Calculated properties

| Compound | Space group | Case | Functional | Remark | Residual electrical resistivity [μΩ·cm] | Concentration-normalised residual resistivity of the defects [μΩ cm per % of sites] |
|---|---|---|---|---|---|---|
| copper dialuminide | I4/mcm | random substitution of aluminum by sulfur, Al-site fraction 18%, overall site fraction 11.9/100, no phonons, direction-averaged | PBEsol + Kubo-Greenwood | the lattice partly rebuilt itself on relaxing | 104 | 8.7 |